Calculated properties

Crystal  Symmetry  Case  Theory  Result
TaWAl10  P312  -1.2% uniaxial strain along [11-20]  r²SCAN  volume 15.4 Å³/atom
W3ReS2Se6  Pm  -  PBE+D3(BJ)  mean distance from the Re site to its 6 nearest neighbours 2.464 Å
Sr2NbHfO6  P4/mmm  pressure: 8 GPa  r²SCAN  volume 13.0 Å³/atom
TaNbO4  P21/c  -  TPSS  density of states within about 0.4 eV of the Fermi level 0.421 states/eV per atom